DFT results

compound, theory, remark, Zr-Cl distance in the transition state (breaking bond) [Å], Cl-Al distance in the transition state (forming bond) [Å], magnitude of the transition state's imaginary frequency (rigid slab) [cm-1], net Bader charge on the adsorbate in the transition state [e], zero-point correction to the forward barrier [eV]
elementary step ZrCl4(ads) + AlCl3(ads) → AlCl4(ads) + ZrCl3(ads) on Al-terminated D0_23 ZrAl3(110), rev-vdW-DF2, a much lower path may exist; further bonds break past the saddle, 3.18, 2.59, 121, -2.54, -0.01